Q: What does r2SCAN give for a Ga atom (bonded to 4 O; 2.70 Å from the defect) at an O vacancy holding one H (charge -1; as H on metal; the missing O was bonded to 3 Ga; nearest metals Ga at 1.9 Å, Ga at 2.1 Å, Ga at 2.4 Å, Ga at 2.7 Å and Ga at 3.4 Å) in amorphous oxide of In and Ga in the atomic ratio 1:2 (remark: such values missed their lab check; a learned potential made the glass; it may ionize in a larger cell; metals trap two of the electrons, and in HSE06 such forms are almost never as stable as charge +1)?
A: The ⁷¹Ga C_Q is -21.9 MHz and the asymmetry parameter of the nuclear quadrupole interaction is 0.57.